Computed values

Formula, Symmetry, Functional, Result
hexagonal Ti-Fe-Co compound Ti4Fe3Co5, "P-6m2, no. 187", r²SCAN, formation energy per atom -0.2 eV/atom
monoclinic lithium nickelate, "C2/c, no. 15", r²SCAN+U, largest site-resolved magnetic moment 1.01 Bohr magnetons; Js 0.00 T; energy gain of the FM state over the most stable alternative spin configuration -1.4 meV per magnetic atom